Calculated properties

At the optB88-vdW//rev-vdW-DF2 level, the reaction AlH2(CH2CHCH2)* → AlH2* + CH2CHCH2* on Al/Ni-terminated NiAl(110) (remark: this method puts whole depositions too far uphill) shows a reaction energy for separately adsorbed reactants and products of 0.36 eV. According to rev-vdW-DF2 on r2SCAN+rVV10 geometries, one NO molecule in amorphous SiN:H network in which H makes up 20% of the atoms (Si44N62H26 cell) (diffusion bottleneck in a single cell, its center 0.99 Å from the closest atom of the guest-free glass, closest contact d(N–Si) = 1.99 Å) (remark: not checked against measurements; the glass is a bond-switching model; the search can miss sites where the gas takes an electron or reacts; for the intact gas, which may also react with the glass; the gas reacts beyond the saddle; the gas is partly an ion, which semilocal DFT favours; some of the gas's spin passes to the glass) has a permeation energy barrier ΔE_perm (top of the easiest pathway through the glass, with the free gas as zero) of 3.68 eV and an E_a for diffusion (highest transition state on the easiest route through the glass vs. the most stable site) of 3.67 eV. According to DFT-PBEsol, the band of the bend of SiH bonded to Ge and two Si (2 modes per cell) at the reacting site after the step SiH2Cl2(g) → SiHCl2* + H* (at the two atoms of one dimer (bare Si and bare Si)) on clean Si0.75Ge0.25(001)-2×1 (slab model with a cell area of 2.4 nm²) (remark: not checked against measurements; the product may have lower forms) has an IR intensity per cell from the dynamic dipole normal to the surface of 0.6 km/mol. According to RPBE on r2SCAN geometries, Si interstitial in a-Ti35Al15N50 (largest-void insertion with ionic relaxation, mean of the per-site values) (remark: the same calculation in r2SCAN missed its lab check; a learned potential made the glass; single hops understate the barrier to diffusion) has a migration barrier of the lowest-energy single hop, relative to its starting site of 1.44 eV and a saddle-point energy of the lowest-barrier hop relative to bulk Si of 2.23 eV. According to r2SCAN+rVV10, a top Al atom (originally bonded to 5 F) carrying 1 Br (the surface has 1 F fewer) on α-AlF3(01-12) at its fivefold site (1.92 nm² cell) (remark: a state may be metastable) has an atoms-in-molecules (AIM) Bader charge of Al of 2.64 e, an outward relaxation of the Al atom of 0.10 Å, a minimum Al-surface bond length of 1.75 Å and a number of bonds still linking the Al atom to the surface of 5. At the r2SCAN+rVV10 level, the reaction MoHOBr2* + H2 → MoH2Br2(OH)* on Si(100)-(2×1), with one H on each dimer atom, carrying the product of MoO2Br2 → MoOBr2(H)* + O* (with what it took from the surface in brackets) (1.18 nm² periodic slab model) shows a d_TS(H–O) of the bond formed in the reaction of 1.22 Å, a d_TS(Mo–H) of the bond formed in the reaction of 1.79 Å, an interatomic H–H distance at the TS for a bond that breaks of 1.11 Å and a lower bound on the imaginary frequency of the transition state of 1492 cm-1. According to rev-vdW-DF2, the reaction W(CH3)* + H* → W* + CH4* on W(110) (remark: this method puts whole depositions too far uphill) has a reaction energy for separately adsorbed reactants and products of 0.50 eV. At the ωB97M-V//ωB97X-D3(BJ) level, the gas-phase dissociation YCl3(NHMe2)⁻ → YCl2(NHMe2)⁻ + Cl (remark: not checked against measurements) shows an energy change on dissociation at 0 K of 5.41 eV. According to DFT-r2SCAN, the Al–O complex (Al_Ga–O_i) in beta-Ga2O3 (charge 0, on the Ga site with 6 O at 1.94 to 2.07 Å and the O site with 3 Ga at 1.84 to 1.94 Å, atom: O with 1 O at 1.46 Å and 1 Ga at 1.92 Å, part of the defect) has an O Bader charge q (ground state) of -0.68 e. At the optB88-vdW//rev-vdW-DF2 level, the reaction Ru(Me-amd)* + O* → Ru(CH3NC(CH2)NCH3)* + OH* on Ru(10-11) (Me-amd: N,N'-dimethylacetamidinate) (remark: this method puts whole depositions too far uphill) shows a reaction energy for separately adsorbed reactants and products of 0.24 eV. At the HSE06 (partly with r2SCAN force constants) + T-matrix and Boltzmann transport level, a Ta dopant on an In site (TaIn) in InP (neutral defect with 2 unpaired electrons, concentration 1 × 10²⁰ cm⁻³) (remark: the same calculation in r2SCAN missed its lab check; leaves out scattering by the defect's spin or reorientation; from a small supercell, whose images affect the defect strongly) shows a κ_L (300 K, defect mass perturbation only) of 38.2 W/(m·K) and a κ_L (300 K, defect IFC perturbation only) of 47.3 W/(m·K). According to HSE06-D3//r2SCAN+rVV10, SiHMe3 adsorbed on α-cristobalite SiO2(101) with 2.4 OSiMe3 and 2.4 OH per nm² (adsorbed without dissociation, 0.61/nm²) (remark: not checked against measurements; distant slab atoms move, so it may depend on the cell's size; one of several forms of this termination) has an adsorption energy (negative if bound) of -0.45 eV. According to DFT-r2SCAN, an O atom (bonded to 2 In, 1 Ga and 1 Zn; 2.67 Å from the defect) at an O vacancy holding one H (charge -1; as H on metal; the missing O was bonded to 1 In, 1 Ga and 1 Zn; nearest metals Ga at 1.8 Å, Zn at 2.1 Å, In at 2.3 Å, Zn at 2.9 Å and Zn at 3.2 Å) in amorphous InGaZnO4 of low density (5.24 g/cm³) (remark: such values missed their lab check; a learned potential made the glass; it may ionize in a larger cell; metals trap two of the electrons, and in HSE06 such forms are almost never as stable as charge +1) has a C_Q (e²qQ/h) of ¹⁷O of 4.02 MHz and an EFG asymmetry parameter η of 0.58. At the DFT-PBEsol level, Au on Al's site paired with one Al vacancy in AuAl (space group P21/m) (cell with β = 92°) (remark: the same calculation in r2SCAN missed its lab check on diffusion in compounds; a lower path may exist) shows a migration energy across (001) of 1.08 eV, an activation energy of diffusion, formation plus migration, across (001), stoichiometric crystal at 300 °C of 2.88 eV and a migration barrier counted from the lowest metastable state on its path across (001) of 0.92 eV. At the r2SCAN on r2SCAN+rVV10 geometries level, a C atom (bonded to H and 2 N; C-N 1.33 to 1.34 Å) of intact adsorbed 1,2,4-triazole on OH-terminated amorphous HfO2 (6.7 OH nm⁻²) (coverage = 0.84/nm2) (remark: one small patch, and a learned potential made the glass) shows a ground-state q_Bader(C) of 1.07 e. According to ωB97M-V//ωB97X-D3(BJ), gaseous CoMe(CO)4 (name: tetracarbonyl(methyl)cobalt) (remark: not checked against measurements; spin-contaminated) has an E(neutral) − E(anion) at the rearranged anion geometry of 2.42 eV. According to DFT-r2SCAN, a Ga atom (bonded to 4 O; 3.42 Å from the defect) at interstitial H (charge -1; as H on metal; nearest metals In at 1.8 Å, In at 1.9 Å, Ga at 3.1 Å, In at 3.2 Å and In at 3.4 Å) in amorphous In-Ga mixed oxide with a molar In-to-Ga ratio of 3:1 (remark: not checked against measurements; a learned potential made the glass; usually not the lowest form at this charge; includes a lasting rearrangement of the glass; without the cell's charged background, about 0.2 eV higher per unit of positive charge; with the core hole its sign may differ) has a Ga 1s binding energy shift without final-state effects, relative to the Ga average in the defect-free film of -0.20 eV and a change in the atom's initial-state Ga 1s binding energy on introducing the defect of 0.05 eV. According to r2SCAN+rVV10, rutile TiO2 with 1 Al_Ti and 1 H_i per 8-f.u. cell (most stable candidate in the search, (101) layer of P1 symmetry locked in plane to the IrO2 lattice, rutile prototype axes) (remark: not checked against measurements; for one orientation of the dopants; the cell is polar, so this may be a frozen ferroelectric's response; undoped rutile TiO2 comes out much too soft; includes local shifts around the defects) has a point-charge polarization with formal ionic charges of 9.0 μC/cm2. According to r2SCAN+rVV10, a protonic defect bonded to O at the (010) 180° domain wall of ferroelectric orthorhombic HfO2 (space group Pca2₁) (with the tetragonal pattern reversed and the polar layers in register, which is locally Pbca, charge +1, defect at (0.25, 0.75, 0.25) of the non-polar parent's cell, 3-fold O site, one defect per 53 Å² of wall, wall moving with oxygen staying in its cation tetrahedron) (remark: not checked against measurements) has a domain-wall propagation barrier in the absence of the defect, at equal wall area of 2.124 eV. At the PBE0-D3(BJ)//ωB97X-D3(BJ) level, the reactant complex (RC) for the ligand-exchange reaction IrF6 + Si2H6 → IrHF5 + SiH3SiH2F in the gas phase (quartet PES) (remark: not checked against measurements; strong spin-orbit coupling is left out) shows a relative enthalpy at 298 K (vs. separated reactants) of -49.6 kJ mol⁻¹. At the r2SCAN+rVV10//rev-vdW-DF2 level, the reaction CH3C(C)C* → CH3CC* + C* on Ir(111) (remark: not checked against measurements) shows a reaction energy for separately adsorbed reactants and products of -0.06 eV. At the DFT (LDA) level, polar orthorhombic (Pca21) Hf0.5Zr0.5O2 with Y on 6.25% of the cation sites and compensating vacancies on 1.56% of the O sites ((111) film at -3% biaxial strain, one quasi-random Hf15Zr15Y2O63 cell, single domain, axis 1 the long one and 3 along the polarization as counted from fluorite) (remark: not checked against measurements) shows an elastic stiffness constant C44 of 80 GPa, an elastic stiffness constant C55 of 81 GPa and an elastic stiffness constant C66 of 124 GPa. According to r2SCAN+rVV10, one Ar atom in Al2SiO5 (amorphous) (at the migration bottleneck of one glass model, inside a ring with 4 Al, 2 Si and 6 O members, centred 1.58 Å from the nearest atom before gas insertion, tightest contact 2.51 Å from guest Ar to host O) (remark: not checked against measurements; a learned potential made the glass; bonds of the glass change) has a permeation energy barrier ΔE_perm (top of the easiest pathway through the glass, with the free gas as zero) of 3.71 eV, an E_a for diffusion (highest transition state on the easiest route through the glass vs. the most stable site) of 3.59 eV and a zero-point vibrational energy correction to the permeation barrier height of 0.03 eV. At the BEEF-vdW on rescaled rev-vdW-DF2 geometries level, substitutional Mg at the Si site 4.4 Å below the Co/Si-terminated CoSi(100) surface (remark: the same calculation in rev-vdW-DF2 missed its lab check on pure metals; the clean slab may be magnetic) shows a substitution energy of Mg for Si relative to bulk Mg and bulk Si of 1.39 eV. According to DFT (LDA), tetragonal (P42/nmc) Hf0.25Zr0.75O2 with Ba on 6.25% of the cation sites and compensating vacancies on 3.12% of the O sites (stress-free, one quasi-random Zr23Hf7Ba2O62 cell) (remark: the same calculation in r2SCAN+rVV10 missed its lab check; the tetragonal cell is distorted, and is tetragonal only on average; linear only in small fields) has a one third of the trace of the static dielectric tensor at fixed strain of 32.8, a lowest eigenvalue of the clamped static dielectric tensor of 28.4, a median principal value of the static relative permittivity tensor, constant strain of 31.6 and a largest principal low-frequency dielectric constant, clamped (fixed strain) of 38.3. According to DFT (LDA), the AbC/AcB structure of antiparallel (AP) bilayer HfS2 (site letters run upward, anions uppercase, doped between two symmetric gate electrodes, Fermi statistics at 300 K, nuclei fixed, step = V_above − V_below with each vacuum potential extrapolated to mid-height between the outermost atoms) (remark: the same calculation in r2SCAN+rVV10 missed its lab check) has an electrostatic potential step at n_e = 3×10¹³ cm⁻² of 17.5 mV. According to DFT-r2SCAN, TiN (space group #225) (stretched along [111] with all other stress components relaxed to a constant 4 GPa hydrostatic pressure, stress and strain in excess of their hydrostatic values) (remark: past the first instability in r2SCAN) has a strain enthalpy at 47.5% tensile strain of 2038.3 meV/atom. At the RPBE//r2SCAN+rVV10 level, the etch step (*Ge)GeF3 + HF(g) → *GeH + GeF4(g) (HF breaking the last Ge-Ge back bond; once the site has reacted with 2 HF) on Ge(111) with a monolayer of H (one on each outermost Ge atom) (lateral cell size: 1.25 nm²) (remark: not checked against measurements; may include the relief of strain in an etched pit; other bonds change too; the product probably lies well above its usual form) shows an overall reaction energy (isolated reactants to isolated products) of 0.74 eV. At the optB88-vdW//rev-vdW-DF2 level, the reaction CH3OH(a) → CH3O(a) + H(a) on PtSi(011), Si termination, b < a < c axis convention (remark: not checked against measurements) shows a reaction energy for separately adsorbed reactants and products of -1.53 eV. According to PBEsol + Landauer transport, Al at the Σ13 (431)[-111] symmetric tilt grain boundary in fcc Cu (substituting for Cu, 1.02 solute atoms per nm²) (remark: the same calculation in r2SCAN missed its lab check on pure metals' clean boundaries; may not be converged) has a solute-induced increase in specific grain boundary resistance of -0.005 fΩ m², an area-normalized resistance of 0.136 fΩ m², a 1 − T̄ (T̄ = mean electron transmission probability) of 13.6 % and a Landauer G/A of 1.000 ×10¹⁵ S/m². At the RPBE ΔSCF on r2SCAN+rVV10 geometries level, an S atom (bonded to H and C, and to Al of the surface) of intact adsorbed EtSH on bare Al(111) (coverage 0.91 per nm²) (remark: its lab check passed, but had no case like this) shows a S 2p3/2 core-electron binding energy (CEBE) from E_F on a scale anchored to one measured line of 163.84 eV. According to r2SCAN+rVV10, a single Rh adatom on Ta(110) (remark: this method missed its lab check on metal adatoms) has an energy change on adsorbing an isolated atom on the surface (negative if bound) of -6.775 eV.